crystal & symmetry & functional & lowest zone-centre optic mode frequency (negative when imaginary) [cm^-1] \\
\hline
trigonal Cr1 N3 Ti1 V1 & P3m1, No. 156 & PET-OMat-S (machine-learned potential) & 97.71 \\